{"formula": "CoAl", "sg": "Pm-3m", "case": "in compression along [100], other stresses relaxed", "xc": "PBEsol", "remark": "past the first instability in r2SCAN", "compressive load per unit instantaneous area at 8% axial shortening [GPa]": 28.2, "compressive load per unit instantaneous area at 10% axial shortening [GPa]": 38.3, "compressive load per unit instantaneous area at 12% axial shortening [GPa]": 49.6, "compressive load per unit instantaneous area at 14% axial shortening [GPa]": 62.5, "compressive load per unit instantaneous area at 16% axial shortening [GPa]": 76.1, "compressive load per unit instantaneous area at 18% axial shortening [GPa]": 89.1}
{"formula": "cubic ZrN (zirconium(III) nitride)", "sg": "Fm-3m", "case": "compressed along the [100] axis, cell otherwise free to relax", "xc": "PBEsol", "remark": "past the first instability in r2SCAN", "compressive load per unit instantaneous area at 14% axial shortening [GPa]": 170.5, "compressive load per unit instantaneous area at 16% axial shortening [GPa]": 215.8, "compressive load per unit instantaneous area at 18% axial shortening [GPa]": 265.9, "compressive load per unit instantaneous area at 20% axial shortening [GPa]": 317.4, "compressive load per unit instantaneous area at 22% axial shortening [GPa]": 356.8, "compressive load per unit instantaneous area at 24% axial shortening [GPa]": 358.2}